Calculated properties

Crystal  Space group  Case  Functional  Result  experiment
ordered Cd0.5Hg0.5S0.5Se0.5  P3m1  +2% biaxial strain in the (0001) plane  MACE-MPA-0 (machine-learned potential)  lowest optical phonon at the zone centre (negative if imaginary) 31.37 cm⁻¹  -
SrCdZnAs2  P3m1  -  DFT (PBEsol)  lowest optical phonon at the zone centre (negative if imaginary) 57.37 cm⁻¹  -
BiLuO3  P3m1  -  PBE+D3  lowest optical phonon at the zone centre (negative if imaginary) 74.24 cm⁻¹  -
lead iodide  -  atomically thin sheet  TPSS  lowest optical phonon at the zone centre (negative if imaginary) 57.95 cm⁻¹  -
CsCd4As3  P4/mmm  -  PET-MAD-S 1.6 (machine-learned potential)  lowest optical phonon at the zone centre (negative if imaginary) 40.25 cm⁻¹  -
alpha-silicon nitride  -  -1.6% biaxial strain in the (0001) plane  DFT (PBEsol)  lowest optical phonon at the zone centre (negative if imaginary) 188.2 cm⁻¹; mean electronic relative permittivity 4.312  unstrained Si3N4 (amorphous): electronic permittivity = 4.2
Ti2InCN2  Cm  -  PET-OMat-S (machine-learned potential)  lowest optical phonon at the zone centre (negative if imaginary) 100.4 cm⁻¹  -
BiGaMn6  P-6m2  -  PET-OMat-S (machine-learned potential)  lowest optical phonon at the zone centre (negative if imaginary) 85.24 cm⁻¹  -
C  Fd-3m  +0.5% biaxial strain in the (111) plane  r²SCAN+D3(BJ)  lowest optical phonon at the zone centre (negative if imaginary) 1315 cm⁻¹  -
Co3GePtS2  R-3m  -  MACE-MPA-0 (machine-learned potential)  lowest optical phonon at the zone centre (negative if imaginary) -91.28 cm⁻¹  -
indium monotelluride  I4/mcm  +2% biaxial strain in the (001) plane  DFT (PBEsol)  lowest optical phonon at the zone centre (negative if imaginary) -40.63 cm⁻¹  -
Al4Ga4NP7  Cm  -  GFN1-xTB (tight binding)  lowest optical phonon at the zone centre (negative if imaginary) 58.04 cm⁻¹  -